At the DFT-r2SCAN level, Ti4C3N [R-3m] shows a bulk modulus of 271 GPa. According to r2SCAN+rVV10, tetragonal ZnAg2GeTe4 [I-4] has a bulk modulus of 49 GPa. According to r2SCAN+rVV10, hexagonal SrSHI [P6_3mc] has a bulk modulus of 23 GPa. At the DFT-r2SCAN level, orthorhombic Sr2Ta2O7 (strontium pyrotantalate) [Cmcm] shows a bulk modulus of 141 GPa. At the DFT-r2SCAN level, Heusler GaFeCo2 shows a bulk modulus of 203 GPa. According to r2SCAN+rVV10, tetragonal Au3Ni [P4/mmm] has a bulk modulus of 174 GPa. According to DFT-r2SCAN, hexagonal WGe2 (tungsten digermanide) [P6_222] has a bulk modulus of 189 GPa. At the r2SCAN+U level, monoclinic Cr2ScSbO8 [Cm] shows a bulk modulus of 164 GPa. According to DFT-r2SCAN, orthorhombic IrSbS [Pca2_1] has a bulk modulus of 153 GPa. According to DFT-r2SCAN, trigonal BaAl2Si2O8 (barium aluminosilicate) [P-3] has a bulk modulus of 89 GPa. According to DFT-r2SCAN, orthorhombic Zn2BaSb2 [Pnma] has a bulk modulus of 46 GPa. At the r2SCAN+rVV10 level, monoclinic NbTi3O8 [P2/m] shows a bulk modulus of 229 GPa. At the r2SCAN+rVV10 level, orthorhombic Ba2KO [Cmme] shows a bulk modulus of 7 GPa. According to DFT-r2SCAN, CdZnGe2P4 [I-4] has a bulk modulus of 79 GPa. According to r2SCAN+rVV10, SrLuCuS3 [Cmcm] has a bulk modulus of 67 GPa. At the DFT-r2SCAN level, monoclinic Mg(SCN)2 (magnesium thiocyanate) [C2/m] shows a bulk modulus of 16 GPa.